Computed values

| crystal | space group | system | functional | result |
|---|---|---|---|---|
| cubic Ba₂SrSeO₆ | Fm3̄m | holes | r²SCAN+SOC | Seebeck coefficient α for a doping density of 1e+18/cm³ at 600 K 838 uV/K; Seebeck coefficient α for a doping density of 1e+19/cm³ at 600 K 640 uV/K; Seebeck coefficient α for a doping density of 1e+20/cm³ at 600 K 442 uV/K; Seebeck coefficient α for a doping density of 1e+21/cm³ at 600 K 244 uV/K |
| monoclinic AgCrZrS₄ | P2/m | - | DFT-r2SCAN | r.m.s. amplitude of vibration of zirconium parallel to the a axis at 298 K 0.100 angstrom; r.m.s. amplitude of vibration of zirconium parallel to the b axis at 298 K 0.085 angstrom; r.m.s. amplitude of thermal vibration of Zr along the c-axis at T = 298 K 0.113 angstrom; r.m.s. amplitude of vibration of sulfur parallel to the a axis at 298 K 0.092 angstrom; r.m.s. amplitude of vibration of sulfur parallel to the b axis at 298 K 0.088 angstrom; r.m.s. amplitude of thermal vibration of S along the c-axis at T = 298 K 0.095 angstrom |
| Nd3NiAlS7 | P63 | - | DFT-r2SCAN | minimum Al–S interatomic distance 2.22 angstrom; minimum Ni–S interatomic distance 2.44 angstrom; minimum Nd–S interatomic distance 2.84 angstrom |
| orthorhombic boron thiophosphate (BPS₄) | I222 | 300 K | r²SCAN+rVV10 | a-axis lattice thermal conductivity 33 W/m·K; κ_lat (b axis) 1.0 W/m·K; lattice thermal conductivity κl in the c direction 1.4 W/m·K |